DFT results

According to GGA-PBEsol, SrAl2ZrO6 [R32] has a ΔHf of -3.11 eV/atom.

At the GGA-PBE level, ordered WNbGe0.5Si3.5 [Pm] shows a density of states N(E) averaged over approximately EF ± 0.4 eV of 0.270 states/eV per atom.

Measurements on SiC (phase not stated) find a formation enthalpy of -65.3 kJ/mol (298 K, marked uncertain). According to revTPSS, 2H-carborundum [P6_3mc] has a ΔHf of -0.36 eV/atom.

At the GGA-PBEsol level, BaPI [Cc] ((100) biaxial strain, ε = -1.2%) (remark: doubtful) shows a maximum first-shell bond length around barium of 3.485 Å.